Calculations on FeRhIr$_{2}$ in I4/mmm with r2SCAN yield a V$_{zz}$(Ir) of 4.14 ×10²¹ V/m² and an EFG asymmetry parameter η at the Ir site of 0.00.